Simulation summary

Task: estimate the DD-r2SCAN result for V<sub>O</sub> in sinoite (Si<sub>2</sub>N<sub>2</sub>O) (net spin 0 μB at charge +2 and 1 μB at charge +1) (remark: one charge is never the lowest (negative U); from an extrapolated curve; such barriers missed their lab check, and real ones can be far lower).
Answer: classical capture barrier from the configuration-coordinate curves (electron capture at charge +2) 1.42 eV

Task: estimate the RPBE//rev-vdW-DF2 result for CH<sub>3</sub>CH<sub>2</sub>OH on Mo(110) with 10.7 preadsorbed F atoms per nm² (1.12 nm² cell) (remark: the same calculation in rev-vdW-DF2 missed its lab check on clean surfaces; the layer has a lower arrangement that the search missed).
Answer: adsorption energy (negative if bound) -0.46 eV and change in adsorption energy from the clean surface (positive if weaker) -0.32 eV

Q: What does DFT-r2SCAN give for polar orthorhombic (Pca21) Hf0.5Zr0.5O2 with Sc on 6.25% of the cation sites and compensating vacancies on 1.56% of the O sites ((001) film at -2% biaxial strain, one quasi-random Hf15Zr15Sc2O63 cell, uniform polarization reversal through the tetragonal structure) (remark: the same calculation in r2SCAN+rVV10 missed its lab check; real films switch at far lower fields)?
A: The intrinsic coercive field from the path's steepest slope (forward) is 11.7 MV/cm and the intrinsic coercive field from the path's steepest slope (backward) is 11.3 MV/cm.

Task: estimate the DFT-HSE06 result for interstitial H near the interface of SiO2 on Si0.5Ge0.5(001) strained to Si (5.6 Å into the amorphous SiO2 from interface 1, bonded to 1 O at charge +1, bonded to 1 Si at charge -1) (remark: one site in one model; one charge is only metastable; this method missed its lab check).
Answer: transition level above valence band of Si0.5Ge0.5 (+1/0) 1.11 eV, transition level below conduction band of Si0.5Ge0.5 (+1/0) -0.37 eV, transition level above valence band of amorphous SiO2 (+1/0) 5.43 eV and transition level below conduction band of amorphous SiO2 (+1/0) 2.04 eV